We ran rVV10 on a neutral Sn-on-Si antisite in Sn2SiGeC4 (space group P-4m2) (32-atom cell, from the pure elements) (remark: doubtful: it includes the strain energy of another functional's geometry) and found that its formation energy is 2.31 eV.
When the ZrTiSi₂(010) surface (space group P2₁/m) (3.7 Å slab) is calculated with GGA-PBE, the work function is 3.99 eV.
We ran revPBE on a neutral Hg vacancy (V_Hg) (next to 1 S and 3 Se) in Hg₂Zn₃S₂Se₃ (space group Cm) (30 atoms/cell) (remark: doubtful) and found that its net spin moment of the cell is 0.000 μB.
We ran MACE-MPA-0 (machine-learned potential) on Nb₇W (space group Im3̄m) and found that its formation energy is -0.02 eV/atom.
When a neutral Mo vacancy (next to 3 S and 3 Se) in a sheet of Mo3S4Se2 (27-atom cell) is calculated with DFT-LDA, the ionization energy is 5.35 eV.
We ran r2SCAN+D4 on MgCdS₂O₈ (space group Amm2) (remark: doubtful: it includes the strain energy of another functional's geometry) and found that its formation energy is -1.89 eV/atom.
We ran GGA-PBEsol on the Zn₅S₂Se₂Te(010) surface (space group Imm2) (4.0 Å slab) and found that its ionization energy is 5.21 eV.
When Bi₄Sb₄S₆TeSe₅ (space group Pm) is calculated with HSE03, the calculated band gap is 0.72 eV.
We ran r2SCAN meta-GGA on Ga₃Al₃As₃SbP₂ (space group P31m) and found that its lattice constant a is 6.933 Å and its lattice constant c is 6.586 Å.
We ran PET-MAD-S 1.6 (machine-learned potential) on HfNb₂VC₄ (space group R3m) and found that its formation energy is -0.76 eV/atom.
When In₆AlGaN₈ (space group Cm) is calculated with mBJ, the mean electron effective mass is 0.14 m_e.
When BaSrTi₂O₆ (space group R3m) is calculated with HSE06 hybrid DFT (remark: doubtful: it includes the strain energy of another functional's geometry), the energy of mixing from BaTiO3 and SrTiO3 in the R3m structure is 10.18 meV/atom.
We ran r2SCAN meta-GGA on Cl substituting for O (site 3 of 3) in TiV3O8 (space group Cmmm) (1 in 16) and found that its density of states within about 0.4 eV of the Fermi level is 0.258 states/eV per atom, its spin polarisation near the Fermi level is 99.89 %, its net spin moment of the cell is 7 μB and its largest spin moment on one atom is 0.984 μB.
We ran GGA-PBE on a neutral Hf vacancy in HfSnSSe3 (space group P3m1) (24-atom cell) (remark: doubtful: the moment doesn't fit the electron count, so bands are partly filled on this k-mesh) and found that its net spin moment of the cell is 0.556 μB and its largest spin moment on one atom is 0.142 μB.
When tetragonal LaC₂ (space group I4/mmm) is calculated with PET-OMAD-S (machine-learned potential), the formation energy is 0.05 eV/atom. When it is measured, the formation enthalpy is -17 kcal/mol (298 K).
When MgCd5O6 (space group Cm) is calculated with SevenNet-0 (machine-learned potential), the volume is 16.2 Å³/atom.
We ran MACE-MPA-0+D3(BJ) (machine-learned potential) on a neutral In-on-Se antisite in In4TeSeS2 (space group P3m1) (32-atom cell, from the pure elements) and found that its formation energy is 2.29 eV.
We ran GGA-PBEsol on the (110) surface of Cs2SiF6 (space group Fm-3m) (12.5 Å film) and found that its ionization energy is 7.79 eV.
We ran GGA-PBEsol on the dhcp Pd(101̄0) surface (4.7 Å slab) and found that its mean distance to the nearest neighbour is 2.637 Å, its distance between the film's outermost nuclei is 2.340 Å and its shortest distance between two atoms is 2.637 Å.
When neutral Rh on the Cu site (Rh_Cu) (next to 8 Al and 6 Cu) in RhCu₅Al₆ (space group Pmmm) (24 atoms/cell) is calculated with r2SCAN meta-GGA, the density of states within about 0.4 eV of the Fermi level is 0.233 states/eV per atom.
When a neutral In vacancy (V_In) (site 4 of 8) in In₈TeSSe₆ (space group P3m1) (48 atoms/cell) is calculated with rVV10 (remark: doubtful), the net spin moment of the cell is 0.366 μB and the largest spin moment on one atom is 0.057 μB.
When the CuInSe₂(112̄0) surface (space group R3m) (6.1 Å slab) is calculated with PET-OMat-S (machine-learned potential), the surface energy is 0.30 J/m2.
When a free-standing 2D crystal of TaSe₂ (space group P6₃/mmc) (3-layer) is calculated with DFT-LDA, the density of states within about 0.2 eV of the Fermi level is 0.819 states/eV per atom.
We ran GGA-PBEsol on SrPtGe3 (space group I4mm) and found that its density of states within about 0.4 eV of the Fermi level is 0.317 states/eV per atom.